Calculated properties

With r²SCAN, we obtain for SrHf4(AsO4)6 (R-3) a rms displacement at 298 K (Sr, c) of 0.073 Å, a rms displacement at 298 K (Sr, perpendicular to c) of 0.196 Å, a rms displacement at 298 K (Hf, c) of 0.069 Å, a rms displacement at 298 K (Hf, perpendicular to c) of 0.077 Å, a rms displacement at 298 K (As, c) of 0.085 Å and a rms displacement at 298 K (As, perpendicular to c) of 0.078 Å.
Calculations on monoclinic Mg6SeS5 (C2/m) with r²SCAN yield a rms displacement at 298 K (Mg, a) of 0.096 Å, a rms displacement at 298 K (Mg, b) of 0.096 Å, a rms displacement at 298 K (Mg, c) of 0.097 Å, a rms displacement at 298 K (Se, a) of 0.079 Å, a rms displacement at 298 K (Se, b) of 0.079 Å and a rms displacement at 298 K (Se, c) of 0.080 Å.
With r²SCAN, we obtain for orthorhombic rubidium tetrafluoroberyllate (Rb2BeF4) (Pnma) a rms displacement at 298 K (Rb, a) of 0.128 Å, a rms displacement at 298 K (Rb, b) of 0.135 Å, a rms displacement at 298 K (Rb, c) of 0.136 Å, a rms displacement at 298 K (Be, a) of 0.113 Å, a rms displacement at 298 K (Be, b) of 0.117 Å and a rms displacement at 298 K (Be, c) of 0.115 Å.
Calculations on tetragonal YIn(PO4)2 (I-4m2) with r²SCAN yield a rms displacement at 298 K (O, c) of 0.073 Å and a rms displacement at 298 K (O, perpendicular to c) of 0.090 Å.
Calculations on hexagonal perovskite Ba3ZnRu2O9 with r²SCAN yield a rms displacement at 298 K (Ba, c) of 0.089 Å, a rms displacement at 298 K (Ba, perpendicular to c) of 0.081 Å, a rms displacement at 298 K (Zn, c) of 0.076 Å, a rms displacement at 298 K (Zn, perpendicular to c) of 0.077 Å, a rms displacement at 298 K (Ru, c) of 0.062 Å and a rms displacement at 298 K (Ru, perpendicular to c) of 0.061 Å.
With r²SCAN, we obtain for CuMgRhO4 (Imma) a rms displacement at 298 K (Rh, a) of 0.057 Å, a rms displacement at 298 K (Rh, b) of 0.054 Å, a rms displacement at 298 K (Rh, c) of 0.059 Å, a rms displacement at 298 K (O, a) of 0.074 Å, a rms displacement at 298 K (O, b) of 0.073 Å and a rms displacement at 298 K (O, c) of 0.077 Å.
With r²SCAN, we obtain for Ba(NO3)Cl (Pnma) a rms displacement at 298 K (Ba, a) of 0.127 Å, a rms displacement at 298 K (Ba, b) of 0.112 Å, a rms displacement at 298 K (Ba, c) of 0.120 Å, a rms displacement at 298 K (N, a) of 0.118 Å, a rms displacement at 298 K (N, b) of 0.122 Å and a rms displacement at 298 K (N, c) of 0.122 Å.
With r²SCAN, we obtain for monoclinic Rb2CaCd2O4 (C2/m) a rms displacement at 298 K (Rb, a) of 0.110 Å, a rms displacement at 298 K (Rb, b) of 0.118 Å, a rms displacement at 298 K (Rb, c) of 0.120 Å, a rms displacement at 298 K (Ca, a) of 0.098 Å, a rms displacement at 298 K (Ca, b) of 0.086 Å and a rms displacement at 298 K (Ca, c) of 0.093 Å.
Calculations on tetragonal barium manganese arsenide (BaMn2As2) (I4/mmm) with r²SCAN yield a rms displacement at 298 K (Ba, c) of 0.121 Å, a rms displacement at 298 K (Ba, perpendicular to c) of 0.114 Å, a rms displacement at 298 K (Mn, c) of 0.106 Å, a rms displacement at 298 K (Mn, perpendicular to c) of 0.091 Å, a rms displacement at 298 K (As, c) of 0.096 Å and a rms displacement at 298 K (As, perpendicular to c) of 0.093 Å.
With r2SCAN+U, we obtain for orthorhombic sodium manganese dioxide (NaMnO2) (Pmmn) a rms displacement at 298 K (O, a) of 0.066 Å, a rms displacement at 298 K (O, b) of 0.096 Å and a rms displacement at 298 K (O, c) of 0.068 Å.
With r²SCAN, we obtain for monoclinic AgScF4 (P2_1/c) a rms displacement at 298 K (Ag, a) of 0.280 Å, a rms displacement at 298 K (Ag, b) of 0.249 Å, a rms displacement at 298 K (Ag, c) of 0.202 Å, a rms displacement at 298 K (Sc, a) of 0.121 Å, a rms displacement at 298 K (Sc, b) of 0.095 Å and a rms displacement at 298 K (Sc, c) of 0.093 Å.
With r²SCAN, we obtain for MgIrTaO6 (P42nm) a rms displacement at 298 K (O, c) of 0.068 Å and a rms displacement at 298 K (O, perpendicular to c) of 0.075 Å.
Calculations on Sr5CaS6 (C2/m) with r2SCAN+rVV10 yield a rms displacement at 298 K (S, a) of 0.092 Å, a rms displacement at 298 K (S, b) of 0.092 Å and a rms displacement at 298 K (S, c) of 0.092 Å.
Calculations on rhombohedral MnTi(SO4)3 (R3c) with r2SCAN+U yield a rms displacement at 298 K (O, c) of 0.116 Å and a rms displacement at 298 K (O, perpendicular to c) of 0.121 Å.
With r2SCAN+U, we obtain for orthorhombic V2O3F (Imma) a rms displacement at 298 K (V, a) of 0.056 Å, a rms displacement at 298 K (V, b) of 0.057 Å, a rms displacement at 298 K (V, c) of 0.071 Å, a rms displacement at 298 K (O, a) of 0.069 Å, a rms displacement at 298 K (O, b) of 0.070 Å and a rms displacement at 298 K (O, c) of 0.085 Å.
Calculations on rhombohedral KGdS2 (R-3m) with r2SCAN+rVV10 yield a rms displacement at 298 K (K, c) of 0.108 Å, a rms displacement at 298 K (K, perpendicular to c) of 0.122 Å, a rms displacement at 298 K (Gd, c) of 0.094 Å, a rms displacement at 298 K (Gd, perpendicular to c) of 0.077 Å, a rms displacement at 298 K (S, c) of 0.092 Å and a rms displacement at 298 K (S, perpendicular to c) of 0.088 Å.
With r²SCAN, we obtain for orthorhombic magnesium selenate (MgSeO4) (Cmcm) a rms displacement at 298 K (O, a) of 0.090 Å, a rms displacement at 298 K (O, b) of 0.091 Å and a rms displacement at 298 K (O, c) of 0.092 Å.
With r²SCAN, we obtain for orthorhombic CoCr2SeS3 (Imm2) a rms displacement at 298 K (Se, a) of 0.074 Å, a rms displacement at 298 K (Se, b) of 0.080 Å, a rms displacement at 298 K (Se, c) of 0.077 Å, a rms displacement at 298 K (S, a) of 0.079 Å, a rms displacement at 298 K (S, b) of 0.077 Å and a rms displacement at 298 K (S, c) of 0.079 Å.
Calculations on monoclinic YCuMgSe3 (P2_1/m) with r²SCAN yield a rms displacement at 298 K (Mg, a) of 0.107 Å, a rms displacement at 298 K (Mg, b) of 0.108 Å, a rms displacement at 298 K (Mg, c) of 0.113 Å, a rms displacement at 298 K (Se, a) of 0.095 Å, a rms displacement at 298 K (Se, b) of 0.089 Å and a rms displacement at 298 K (Se, c) of 0.094 Å.
Calculations on tetragonal BaSrTiO4 (I4mm) with r²SCAN yield a rms displacement at 298 K (Ba, c) of 0.067 Å, a rms displacement at 298 K (Ba, perpendicular to c) of 0.076 Å, a rms displacement at 298 K (Sr, c) of 0.077 Å, a rms displacement at 298 K (Sr, perpendicular to c) of 0.093 Å, a rms displacement at 298 K (Ti, c) of 0.071 Å and a rms displacement at 298 K (Ti, perpendicular to c) of 0.070 Å.
Calculations on orthorhombic ZnVO3 (Pnma) with r2SCAN+U yield a rms displacement at 298 K (Zn, a) of 0.081 Å, a rms displacement at 298 K (Zn, b) of 0.092 Å, a rms displacement at 298 K (Zn, c) of 0.082 Å, a rms displacement at 298 K (V, a) of 0.059 Å, a rms displacement at 298 K (V, b) of 0.065 Å and a rms displacement at 298 K (V, c) of 0.065 Å.
Calculations on orthorhombic ordered Mg0.75Cd0.25O (Pmn2_1) with r²SCAN yield a rms displacement at 298 K (Mg, a) of 0.078 Å, a rms displacement at 298 K (Mg, b) of 0.078 Å, a rms displacement at 298 K (Mg, c) of 0.083 Å, a rms displacement at 298 K (Cd, a) of 0.086 Å, a rms displacement at 298 K (Cd, b) of 0.088 Å and a rms displacement at 298 K (Cd, c) of 0.093 Å.
Calculations on Cs2Zr(IO3)6 (R-3) with r²SCAN yield a rms displacement at 298 K (O, c) of 0.142 Å and a rms displacement at 298 K (O, perpendicular to c) of 0.144 Å.
With r²SCAN, we obtain for DyBi2O4I (P4/mmm) a rms displacement at 298 K (I, c) of 0.131 Å and a rms displacement at 298 K (I, perpendicular to c) of 0.106 Å.
Calculations on orthorhombic Cu2NiF5 (Cmcm) with r2SCAN+U yield a rms displacement at 298 K (Cu, a) of 0.105 Å, a rms displacement at 298 K (Cu, b) of 0.132 Å, a rms displacement at 298 K (Cu, c) of 0.122 Å, a rms displacement at 298 K (Ni, a) of 0.092 Å, a rms displacement at 298 K (Ni, b) of 0.113 Å and a rms displacement at 298 K (Ni, c) of 0.098 Å.
Calculations on orthorhombic YPtGa (Pnma) with r²SCAN yield a rms displacement at 298 K (Ga, a) of 0.105 Å, a rms displacement at 298 K (Ga, b) of 0.081 Å and a rms displacement at 298 K (Ga, c) of 0.082 Å.
Calculations on HgGa2Se2 (R-3m) with r2SCAN+rVV10 (remark: At 298 K the displacement of Hg is too large for harmonic theory to hold) yield a rms displacement at 298 K (Hg, c) of 0.192 Å, a rms displacement at 298 K (Hg, perpendicular to c) of 0.477 Å, a rms displacement at 298 K (Ga, c) of 0.131 Å, a rms displacement at 298 K (Ga, perpendicular to c) of 0.114 Å, a rms displacement at 298 K (Se, c) of 0.144 Å and a rms displacement at 298 K (Se, perpendicular to c) of 0.104 Å.
With r2SCAN+U, we obtain for monoclinic SrFe3(P2O7)2 (P2_1/c) a rms displacement at 298 K (Sr, a) of 0.081 Å, a rms displacement at 298 K (Sr, b) of 0.104 Å, a rms displacement at 298 K (Sr, c) of 0.086 Å, a rms displacement at 298 K (Fe, a) of 0.077 Å, a rms displacement at 298 K (Fe, b) of 0.078 Å and a rms displacement at 298 K (Fe, c) of 0.078 Å.
Calculations on hexagonal Ba3AlN3 (P6_3/m) with r²SCAN yield a rms displacement at 298 K (Ba, c) of 0.103 Å, a rms displacement at 298 K (Ba, perpendicular to c) of 0.120 Å, a rms displacement at 298 K (Al, c) of 0.093 Å, a rms displacement at 298 K (Al, perpendicular to c) of 0.114 Å, a rms displacement at 298 K (N, c) of 0.126 Å and a rms displacement at 298 K (N, perpendicular to c) of 0.125 Å.
With r²SCAN, we obtain for tetragonal CuMg2InS4 (I-42m) a rms displacement at 298 K (Cu, c) of 0.139 Å, a rms displacement at 298 K (Cu, perpendicular to c) of 0.133 Å, a rms displacement at 298 K (Mg, c) of 0.111 Å, a rms displacement at 298 K (Mg, perpendicular to c) of 0.111 Å, a rms displacement at 298 K (In, c) of 0.105 Å and a rms displacement at 298 K (In, perpendicular to c) of 0.105 Å.
Calculations on monoclinic Ca5GeBr12 (C2/m) with r2SCAN+rVV10 yield a rms displacement at 298 K (Br, a) of 0.150 Å, a rms displacement at 298 K (Br, b) of 0.151 Å and a rms displacement at 298 K (Br, c) of 0.156 Å.
Calculations on huntite-type lanthanum iron borate with r2SCAN+U yield a rms displacement at 298 K (La, c) of 0.090 Å, a rms displacement at 298 K (La, perpendicular to c) of 0.088 Å, a rms displacement at 298 K (Fe, c) of 0.072 Å, a rms displacement at 298 K (Fe, perpendicular to c) of 0.068 Å, a rms displacement at 298 K (B, c) of 0.081 Å and a rms displacement at 298 K (B, perpendicular to c) of 0.069 Å.